Simulation summary

When Ba2Cu3O5 (P-62m) is calculated with r²SCAN, the magnetic moment is 0.00 μB/atom.
We ran r²SCAN on orthorhombic FeSr4OS4 (No. 36) and found that its calculated E_gap is 1.22 eV.
When CrP2 (Cmc21) (no spin) is calculated with GGA-PBE, the density is 4.90 g cm⁻³, the cohesive energy E_c is 4.12 eV/atom and the electronic DOS g(E_F) is 0.11 per eV per atom.
We ran r²SCAN on LuSc2RhC4 (C2/m) and found that its density is 7.17 g cm⁻³, its decomposition energy (negative if stable) is 30 meV atom⁻¹, its cohesive energy E_c is 6.61 eV/atom and its electronic DOS g(E_F) is 0.20 per eV per atom.
When tetragonal Na2AgBr3 (sodium silver bromide) (No. 129) is calculated with optB86b-vdW, the cell volume per atom is 27.0 Å³ per atom.
We ran r²SCAN on RbTiCl3 (P63/mmc) and found that its cell volume per atom is 26.5 Å³ per atom.
We ran r2SCAN+rVV10 on TlBiSe2 (R3m) and found that its calculated E_gap is 0.53 eV.
We ran r2SCAN+rVV10 on monoclinic MnUO7C (No. 3) and found that its calculated E_gap is 2.27 eV.